## Ti₃Sn in Pm3̄m, +0.8% biaxial strain in the (001) plane
HSE12s results
mean Fermi velocity: 2.266 10⁵ m/s
energy relative to the unstrained cell: 0.749 meV/atom
mean in-plane stress, positive in tension: 0.847 GPa

## NiAu3 in I4/mmm
PBEsol+SOC results
mean Fermi velocity: 5.233 10⁵ m/s

## Ir3Au in I4/mmm, on the lattice of Ir3Rh
DFT-r2SCAN results
remark: doubtful
mean Fermi velocity: 4.299 10⁵ m/s

## CuSbTe2 in Cmmm
AM05 results
remark: doubtful
mean Fermi velocity: 7.334 10⁵ m/s